| compound | space group | method | formation energy from the elements [eV per atom] |
|---|---|---|---|
| rhombohedral Co3 Ni1 Si6 Ta2 | R3m, #160 | r2SCAN | -0.3 |